DFT results

| formula | space group | system | functional | result |
|---|---|---|---|---|
| Rb₂TiF₅ (100) surface | Immm | 10.0-Å-thick slab | r2SCAN | average nearest-neighbor distance 2.141 Å; slab thickness d between the centres of the outermost atoms 8.779 Å; smallest interatomic separation 1.881 Å |
| InGa4Sb5 | Imm2 | (100) surface, 6.6 Å film | r2SCAN | average nearest-neighbor distance 2.670 Å; slab thickness d between the centres of the outermost atoms 5.151 Å; smallest interatomic separation 2.633 Å |
| Nb2CuCS2 | P3m1 | (11-20) surface, 8.3 Å film | PBEsol | average nearest-neighbor distance 2.167 Å; slab thickness d between the centres of the outermost atoms 7.927 Å; smallest interatomic separation 2.076 Å |
| InAl₂P₂As | - | (100)-oriented slab, about 8 Å thick, orientation given in the ordered crystal's axes, with antimony in place of the outermost arsenic | PBEsol | average nearest-neighbor distance 2.411 Å; vertical distance between the top and bottom atoms 7.198 Å; distance from a substituent to the closest unsubstituted atom of the slab 2.585 Å |
| dicobalt nitride (Co₂N) | - | (100)-oriented slab, thickness ~8 Å, Zn replacing the outermost Co atoms | PBEsol | average nearest-neighbor distance 1.913 Å; vertical distance between the top and bottom atoms 8.063 Å; distance from a substituent to the closest unsubstituted atom of the slab 2.174 Å |
| InGa₄As₅ (010) surface | Cm | 4.1-Å-thick slab | HSE06 | average nearest-neighbor distance 2.421 Å; slab thickness d between the centres of the outermost atoms 2.703 Å; smallest interatomic separation 2.396 Å |
| CdHgZn₃Se₅ (100) surface | Imm2 | 6.2-Å-thick slab | PBEsol | average nearest-neighbor distance 2.458 Å; slab thickness d between the centres of the outermost atoms 4.644 Å; smallest interatomic separation 2.403 Å |
| Au₅Ag₄Al (110) surface | P4/mmm | 6.2-Å-thick slab | r2SCAN | average nearest-neighbor distance 2.786 Å; slab thickness d between the centres of the outermost atoms 4.588 Å; smallest interatomic separation 2.602 Å |
| Cu3Sn | I4/mmm | (100) surface, 5.7 Å film | r2SCAN | average nearest-neighbor distance 2.594 Å; slab thickness d between the centres of the outermost atoms 4.420 Å; smallest interatomic separation 2.554 Å |
| NiGe₄ (001) surface | P4/nbm | 10.4-Å-thick slab | PBEsol | average nearest-neighbor distance 2.433 Å; slab thickness d between the centres of the outermost atoms 7.880 Å; smallest interatomic separation 2.364 Å |
| Sc₄TiSb₅ (110) surface | I4/mmm | 11.5-Å-thick slab | r2SCAN | average nearest-neighbor distance 2.843 Å; slab thickness d between the centres of the outermost atoms 9.138 Å; smallest interatomic separation 2.659 Å |
| Cs2PbF6 | P-3m1 | (11-20) surface, 6.4 Å film | HSE06 | average nearest-neighbor distance 2.247 Å; slab thickness d between the centres of the outermost atoms 5.462 Å; smallest interatomic separation 2.031 Å |
| K₂HgSnSe₄ (001) surface | I4̄2m | 10.4-Å-thick slab | HSE06 | average nearest-neighbor distance 2.734 Å; slab thickness d between the centres of the outermost atoms 9.765 Å; smallest interatomic separation 2.484 Å |
| Pb₂CdSSe₂ (100) surface | Imm2 | 10.3-Å-thick slab | r2SCAN | average nearest-neighbor distance 2.787 Å; slab thickness d between the centres of the outermost atoms 8.527 Å; smallest interatomic separation 2.587 Å |
| TiPtSe₄ | C2/m | two-dimensional crystal, layer count 3 | HSE06+D3 | average nearest-neighbor distance 2.464 Å; vertical distance between the top and bottom atoms 15.49 Å; average interlayer distance d 6.093 Å |
| In₇GaSe₈ | Cm | two-dimensional crystal, layer count 2 | r²SCAN+D3(BJ) | average nearest-neighbor distance 2.594 Å; vertical distance between the top and bottom atoms 13.85 Å; average interlayer distance d 8.410 Å |